First-principles data

Task: estimate the DFT-LDA result for zinc blende Al<sub>0.67</sub>Sc<sub>0.33</sub>N co-doped with 2.08% Zn and 2.08% Ti on the cation sites (unstressed, disorder represented by a single Al<sub>30</sub>Sc<sub>16</sub>TiZnN<sub>48</sub> quasirandom cell) (remark: not checked against measurements).
Answer: energy relative to the wurtzite phase 108.9 meV per formula unit